According to r²SCAN, Mn2Rh4GaGe (manganese rhodium gallium germanide) (R-3m) has an ε2 at 3 eV excluding the intraband (Drude) term of 11 and an ε2 at 5 eV excluding the intraband (Drude) term of 9.0.